- Mg2Tl intermetallic [P-62m], (10-10) facet, 21.1 Å film: r2SCAN+D4 density of states within about 0.2 eV of the Fermi energy 0.333 states/eV per atom
- RuCoCu2 intermetallic [P4/mmm], (110) facet, 8.8 Å film: r²SCAN density of states within about 0.2 eV of the Fermi energy 0.677 states/eV per atom, spin polarisation near the Fermi level -14.45 %, largest single-site spin moment (m_max) 2.074 μ_B